Calculated properties

* Ru₅Cr₈ in R3̄m, (101̄1) face, 11.8 Å slab: mBEEF (remark: doubtful: it includes the strain energy of another functional's geometry) surface energy 2.88 J/m2
* Nb5Mo4 in I4/mmm, (110) surface, 13.6 Å film: HSE03 (remark: doubtful: it includes the strain energy of another functional's geometry) surface energy 2.66 J/m2